First-principles data

[r2SCAN] BaZnSi (space group P6₃/mmc): density = 4.76 g cm⁻³, decomposition energy ΔEd (compound minus competing phases) = -31 meV/atom, cohesive energy = 3.19 eV/atom, density of states at the Fermi level = 0.20 per eV per atom
[r2SCAN] AgGa₂AsSe₂ (space group I4̄m2), (001) surface plane: ionization energy = 5.0 eV
[r2SCAN] YAgO₂ (space group P6₃/mmc): V/N = 16 A^3/atom
[r2SCAN] LiVO3 (space group R-3), (10-17) surface: specific surface energy = 0.5 J/m^2
[r2SCAN] Li₂LaAu (space group Pmmn): magnetic moment = 0.0 μB/atom
[phonons at Γ and the response to a field (r2SCAN+rVV10)] ZnTe (space group F-43m): total (electronic + ionic) dielectric constant passed to AMSET = 10.3, ħω_po = 26 meV
[r2SCAN+rVV10] Ag2Se (space group P212121): T_vis (daylight, 10 nm thick film) = 33 %, −ε′/ε″ (633 nm) = 0.00, power reflection coefficient at 633 nm = 38 %, difference in reflectivity between polarization directions at a wavelength of 633 nm = 2 points, average interband ε2 from 800 to 2500 nm = 3.74, mean absorption cross section per unit volume of a small sphere in water at wavelengths from 700 to 1350 nm = 1.8 μm² per μm³
[r2SCAN0] K₂HfF₆ (space group P3̄m1): theoretical electronic band gap = 10.8 eV
[r2SCAN] Ba3Cu4As4 (space group C2/m): E_form = -0.8 eV/atom
[PBEsol with the coupling to phonons] Nb₄ZnSi (space group P4/mcc): Sommerfeld coefficient = 16.42 mJ/(mol K²)
[derived from AMSET without the carriers' screening of phonons (r2SCAN's bands fitted to HSE06's, with spin-orbit coupling), and from the phonons' Boltzmann equation (r2SCAN+rVV10)] BiGeTe₃ (space group P3̄1m): peak n-type ZT at 600 K with the lattice thermal conductivity scaled from 300 K = 0.206
[r2SCAN] PbLu₂Se₄ (space group Pnma): magnetic moment = 0.0 μB/atom